compound, space group, case, functional, result
orthorhombic Cd5ZnP2BiAs, "Amm2, No. 38", (001) in-plane biaxial strain of +1.5%, PBEsol, lattice constant a 6.812 Å; lattice constant b 8.726 Å; lattice constant c 8.413 Å; density 6.464 g/cm³; mean distance to the nearest neighbour 2.518 Å; shortest distance from Cd to its first shell of neighbours 2.543 Å
In8Te2Se5S, -, "nanosheet, in-plane uniaxial ε = +3%, ⊥ shortest lattice translation", PBEsol, transverse strain in the plane -0.751 %